We ran r²SCAN on RuMn (Imma, No. 74) (on the lattice of VRu) and found that its calculated band gap is 0.00 eV.

When L10 FePt (P4/mmm, No. 123) (+1.6% biaxial strain in the (001) plane) is calculated with MEAM (force field) (remark: not the ground state), the strain energy E_s is 3.844 meV per atom and the average in-plane normal stress (+ tensile, − compressive) is 2.809 GPa.

We ran r²SCAN on Pb2Ge3C (Cm, No. 8) (at 2 GPa) and found that its distance from Pb to its farthest first-shell neighbor is 2.378 Å and its relative volume change is -3.025 %.

We ran B3LYP on ZnHgCd4Se6 (P3m1, No. 156) and found that its calculated lowest direct bandgap is 1.401 eV.

When Ga4Ca5Ge (P4/mmm, No. 123) (on the lattice of Ca5Ga4Sn) is calculated with r²SCAN, the nearest-neighbor distance averaged over all atoms is 3.164 Å and the mean distance d_avg of the 14 nearest atoms from the Ge site is 3.413 Å.

We ran HSE12 on In2Al3AuSe8 (P-4, No. 81) and found that its threshold energy for strong absorption (10 per micrometer) is 3.375 eV, its optical reflectance for 589 nm light is 22.07 %, its refractive index n (λ = 589 nm) is 2.772, its extinction coefficient k at 589 nm is 0.046, its refractive index n (λ = 193 nm) is 2.629 and its extinction coefficient k at 193 nm is 1.487.

We ran MS-PBEl on NiZrHf2Si4 (Pmm2, No. 25) (remark: doubtful: it includes the strain energy of another functional's geometry) and found that its formation energy is -0.43 eV atom⁻¹.

We ran r²SCAN on SbB3N4 (Cm, No. 8) and found that its a-axis lattice constant is 9.386 Å, its unit-cell parameter b is 2.637 Å, its c-axis length is 6.996 Å, its volumetric mass density is 4.395 g/cc, its nearest-neighbor distance averaged over all atoms is 1.550 Å and its conventional-cell β is 113.4 °.

When MgHf2C (Cmcm, No. 63) (on the lattice of Hf2ZnC) is calculated with r²SCAN, the near-Fermi-level density of states (DOS, window half-width ≈ 0.2 eV) is 0.471 states/eV per atom.

We ran EAM (force field) on Al4Cu3CoTa4 (Amm2, No. 38) (at 5 GPa) and found that its mean atomic volume is 14.6 A^3/atom.

We ran MACE-MPA-0 (machine-learned potential) on Y2MgSiO6 (R-3, No. 148) and found that its K_0 is 150 GPa.

When Ti3C2Si (P63/mmc, No. 194) (at 6 GPa) is calculated with GGA-PBEsol, the near-Fermi-level density of states (DOS, window half-width ≈ 0.4 eV) is 0.296 states/eV per atom.

When CrCsTeO6 (P312, No. 149) (at 5 GPa) is calculated with r²SCAN, the highest spin magnetic moment among all atomic sites is 1.171 μ_B.

We ran r²SCAN on Ga2CuPtSr (P4/nmm, No. 129) (+1% biaxial strain in the (001) plane) and found that its calculated band gap is 0.00 eV.

When Zn5Pb2S5Se2 (R3m, No. 160) (on the lattice of Cd2Zn5S5Se2) is calculated with HSE, the calculated band gap is 1.59 eV.

We ran GGA-PBEsol on Ga2Pb2O5 (Immm, No. 71) and found that its m_e* is 0.85 mₑ.

We ran TM on Mn2Rh3Sb (P-3m1) and found that its mean atomic volume is 14.7 A^3/atom.

We ran GGA-PBEsol on ZnCd2PbSe4 (Pm, No. 6) (Pm order with 46% unlike pairs) and found that its energy per atom referenced to the Pm-ordered phase with 62% unlike pairs is -14.12 meV per atom.

We ran r²SCAN on K2NaLaF6 (I4/m) (remark: doubtful) and found that its m_h* (harmonic average over directions) is 3.728 mₑ.

When GaNiHf4 (P4/mcc, No. 124) is calculated with r²SCAN, the mean atomic volume is 18.7 A^3/atom.

When NbHf3CN3 (Amm2, No. 38) (-1.5% biaxial strain in the (001) plane) is calculated with PBEsol+DMFT, the largest long-lived d-shell local moment in the paramagnetic state is 0.117 μ_B, the largest instantaneous d-shell magnetic moment is 1.627 μ_B and the quasiparticle mass enhancement 1/Z is 1.063.

We ran r²SCAN on In3B2As2Sb3 (Cm) and found that its near-Fermi-level density of states (DOS, window half-width ≈ 0.2 eV) is 0.082 states/eV per atom.

We ran SCAN on orthorhombic PdSi and found that its near-Fermi-level density of states (DOS, window half-width ≈ 0.2 eV) is 0.232 states/eV per atom.

When AgNi3Ir4 (P-4m2, No. 115) (on the lattice of Co4Ni3Ag) is calculated with r²SCAN, the near-Fermi-level density of states (DOS, window half-width ≈ 0.2 eV) is 0.894 states/eV per atom.

When Ti5HfC4 (P3m1, No. 156) (at 12 GPa) is calculated with rev-vdW-DF2, the near-Fermi-level density of states (DOS, window half-width ≈ 0.2 eV) is 0.338 states/eV per atom.

We ran GLLB-SC on Ti2ZrGeO8 (Cm, No. 8) (at 10 GPa) and found that its m_e* is 1.39 mₑ.

When PtNiTi6 (Pm-3, No. 200) is calculated with r²SCAN+rVV10, the mean atomic volume is 15.2 A^3/atom.

When delafossite AgInO2 (R-3m) is calculated with LDA, the formation energy is -1.27 eV atom⁻¹.

When Pd6AuCu3 (C2, No. 5) is calculated with EAM (force field), the K_0 is 169 GPa.

We ran GGA-PBEsol on Zn2WMoN4 (P-6m2) (remark: doubtful: the gap is so narrow that the bands may be inverted) and found that its m_h* (harmonic average over directions) is 0.735 mₑ.

We ran GGA-PBEsol on Al3N2P (Cmc21) and found that its formation energy is -1.08 eV atom⁻¹.

When GaInAs2 (P4/mmm, No. 123) is calculated with r²SCAN, the a-axis lattice constant is 3.912 Å, the c-axis length is 5.530 Å, the volumetric mass density is 6.561 g/cc and the nearest-neighbor distance averaged over all atoms is 2.765 Å.